Calculated properties

An O atom (bonded to 2 In and 1 Ga; to 1 In and 1 Ga without the defect; 3.52 Å from the defect) at an O vacancy (charge +2; the missing O was bonded to 2 In, 1 Ga and 1 Zn; nearest metals In at 2.3 Å, Zn at 2.4 Å, In at 2.4 Å, Ga at 2.7 Å and Zn at 3.2 Å) in melt-quenched amorphous InGaZnO₄ (quench rate 3 K/ps) was studied in r2SCAN (remark: not checked against measurements; a learned potential made the glass; without the cell's charged background, about 0.2 eV higher per unit of positive charge; with the core hole its sign may differ), where its initial-state contribution to the O 1s binding energy shift from the average over O atoms in the defect-free film equals -0.10 eV and its initial-state oxygen 1s core-electron binding energy minus that of the same atom without the defect equals 0.55 eV.